TlP4N7 (Pmn21); r2SCAN + SOC; valence-band spin splitting Δ$_{v}$ 8 meV; magnitude of the conduction-band spin splitting 0.00 meV; linear spin-splitting coefficient of the conduction band 0.10 eV Å
monoclinic C$_{6}$H$_{4}$Ag$_{2}$N$_{2}$O$_{5}$ (P2$_{1}$/c); r2SCAN+rVV10; theoretical E$_{g}$ (direct) 1.66 eV
BiSb4S8 (F-43m); r2SCAN+rVV10; per-atom electron population of the occupied S(3p) states 4.6; centroid of the occupied S 3p PDOS (E$_{F}$ = 0) -2.81 eV
monoclinic In$_{3}$Zr$_{4}$Hf$_{2}$C$_{3}$ (C2/c); DFT (r2SCAN); formation enthalpy -0.8 eV per atom
orthorhombic K$_{2}$SeS$_{2}$ (Cmc2$_{1}$); r2SCAN+rVV10; main component V$_{zz}$ of the EFG tensor at Se -65.3 ×10²¹ V/m²; quadrupole asymmetry parameter for selenium 0.33; main component V$_{zz}$ of the EFG tensor at S 25.3 ×10²¹ V/m²; quadrupole asymmetry parameter for sulfur 0.04; magnitude of the S quadrupole coupling constant 42.4 MHz; max. NQR freq. (S) 21.2 MHz
C6H18Br4N2Po (Cc); r2SCAN+rVV10; theoretical E$_{g}$ (direct) 2.21 eV; theoretical band gap including spin-orbit coupling 2.31 eV
tetragonal Ru$_{3}$FeLa$_{4}$As$_{4}$O$_{4}$ (P$\bar{4}$2m); DFT (r2SCAN); per-atom electron population of the occupied La(5d) states 1.4; centroid of the occupied La 5d PDOS (E$_{F}$ = 0) -4.33 eV; per-atom electron population of the occupied La(4f) states 0.2; centroid of the occupied La 4f PDOS (E$_{F}$ = 0) -3.49 eV; per-atom electron population of the occupied Fe(3d) states 6.8; centroid of the occupied Fe 3d PDOS (E$_{F}$ = 0) -2.59 eV
triclinic C$_{10}$H$_{16}$Ag$_{2}$I$_{4}$N$_{4}$ (P$\bar{1}$); r2SCAN+rVV10; single-crystal elastic constant C44 5.8 GPa; single-crystal elastic constant C55 3.1 GPa; single-crystal elastic constant C66 5.6 GPa; single-crystal elastic constant C14 0.3 GPa; single-crystal elastic constant C15 1.3 GPa; single-crystal elastic constant C16 1.3 GPa
orthorhombic CuMg$_{4}$Ba (Pmma); DFT (r2SCAN); DOS at the Fermi level 0.65 per eV per atom
monoclinic lithium tetrachloroaurate (C2/c); r2SCAN+rVV10; hole density-of-states effective mass 3.5 m₀; valence band effective density of states N$_{v}$ at 300 K 1.7e+20 cm⁻³; energy separation between the two highest valence bands 0.00 eV
orthorhombic Al$_{4}$CoFeY$_{2}$ (Amm2); DFT (r2SCAN); per-atom electron population of the occupied Y(4d) states 2.1; centroid of the occupied Y 4d PDOS (E$_{F}$ = 0) -2.12 eV; per-atom electron population of the occupied Fe(3d) states 6.8; centroid of the occupied Fe 3d PDOS (E$_{F}$ = 0) -2.28 eV; per-atom electron population of the occupied Co(3d) states 8.0; centroid of the occupied Co 3d PDOS (E$_{F}$ = 0) -1.42 eV
trigonal Pd$_{2}$SrBaAs$_{2}$ (P$\bar{3}$m1); r2SCAN+rVV10; magnitude of the Sr quadrupole coupling constant 14.9 MHz; max. NQR freq. (Sr) 2.48 MHz; main component V$_{zz}$ of the EFG tensor at As -12.5 ×10²¹ V/m²; quadrupole asymmetry parameter for arsenic 0.00; magnitude of the As quadrupole coupling constant 93.7 MHz; max. NQR freq. (As) 46.8 MHz